Computed values

(0001) face of hexagonal-phase La2O3 after hydroxylation, with OH at an areal density of 10.0 nm⁻², In atom (in C2H6In; bonded to 2 C, and to 2 O of the surface) of the adsorbed product of the step O-H* + InMe3 → O-InMe2* + CH4, adsorbate coverage of 0.83 per nm² by r²SCAN ΔSCF on r²SCAN+rVV10 geometries (remark: not checked against measurements; one of several forms of this termination; the surface is metastable, as it has a lower form; the product may have lower forms) -> initial-state In 3d5/2 CLS referenced to In bonded to 3 C in InMe3 vapor -1.11 eV